Simulation summary

At the r2SCAN level, a vacancy of Si next to interstitial H in β-Si3N4 in P63/m (net spin 0 μB at charge -1 and 1 μB at charge -2, in a metastable form at charge -2) (remark: one charge is never the lowest (negative U)) shows a mass-weighted displacement ΔQ between the charge states (-1/-2) of 3.99 amu^½ Å and a largest displacement of an atom between the charge states (-1/-2) of 0.88 Å.